First-principles data

Calculations on monoclinic TaNb2Ni2Al7 in #8 with GGA-PBEsol yield a formation energy of -0.28 eV per atom.
With MACE-MPA-0 (machine-learned potential), we obtain for tetragonal BeAg2SiTe4 in #121 a formation energy of -0.13 eV per atom.
Calculations on tetragonal Hf2ZrSiS8 in #111 with r²SCAN yield a formation energy of -1.35 eV per atom.
Calculations on tetragonal WMn2Al in #123 with MACE-MPA-0 (machine-learned potential) yield a formation energy of -0.20 eV per atom.
Calculations on HfGeO4 in Cm with GGA-PBEsol (remark: doubtful: two programs disagree under PBEsol) yield a formation energy of -2.48 eV per atom.
With SevenNet-0 (machine-learned potential), we obtain for cubic TiTaMn4 in #216 a formation energy of -0.31 eV per atom.
Calculations on monoclinic TaW7 in #12 with GGA-PBEsol yield a formation energy of -0.05 eV per atom.
With rev-vdW-DF2, we obtain for MgSnO3 in P4mm a formation energy of -1.91 eV per atom.
With GGA-PBEsol, we obtain for tetragonal Bi2HfN2S2 in #139 a formation energy of -0.49 eV per atom.
With GGA-PBEsol, we obtain for Sr2Pt3LiAs4 in P-4m2 a formation energy of -0.84 eV per atom.
With HSE, we obtain for CrTe2F in R-3m (remark: doubtful: it includes the strain energy of another functional's geometry) a formation energy of -0.63 eV per atom.
Calculations on rhombohedral Mg4Pt2PdCu in #166 with HSE yield a formation energy of -0.76 eV per atom.